First-principles data

Ba$_{5}$B$_{3}$O$_{9}$F [#8] was studied in SevenNet-l3i5+D3(BJ) (machine-learned potential), where its formation energy equals -2.9 eV/atom.
InMnGaF6 [P312] was studied in MS2, where its formation energy equals -2.2 eV/atom.